Simulation summary

Ba3SrIr2O9 in P-3m1 by r2SCAN → total magnetic moment per atom 0.3 μB/atom
trigonal In3Fe2 in P-3m1, (0001)-plane biaxial strain: -1% by WC → total magnetic moment per atom 0.9 μB/atom
hexagonal GaMn4C2As in P-6m2 by SCAN → total magnetic moment per atom 1.1 μB/atom
rhombohedral Fe4Ti3Mg in R-3m by rMS-RPBEl (remark: doubtful) → total magnetic moment per atom 0.5 μB/atom
MgMnSi in P4/nmm, +2.4% uniaxial strain along [001], other dimensions held by rVV10 → total magnetic moment per atom 0.6 μB/atom
hexagonal GaCr3C2 in P63/mmc by PBEsol → total magnetic moment per atom 0.2 μB/atom
trigonal MoVCrN3 in P3m1, in the unit cell of CrVZrN3 by r2SCAN → total magnetic moment per atom 0.6 μB/atom
monoclinic FeMn3B3C in Pm, (001)-plane biaxial strain: +1.6% by PBEsol → total magnetic moment per atom 0.8 μB/atom
rhombohedral ZnCo4Si3 in R3, (0001)-plane biaxial strain: -2.4% by OFR2 → total magnetic moment per atom 0.3 μB/atom
CaEuFe4Si4 in Cmmm, -2% biaxial strain in the (010) plane by PBEsol+SOC → total magnetic moment per atom 1.0 μB/atom
monoclinic C4H12CuN2O4 in P21/c by DD-r2SCANH → total magnetic moment per atom 0.0 μB/atom
rhombohedral NiVLa2O6 in R-3, (0001)-plane biaxial strain: +1% by MS-B86bl (remark: not the ground state) → total magnetic moment per atom 0.3 μB/atom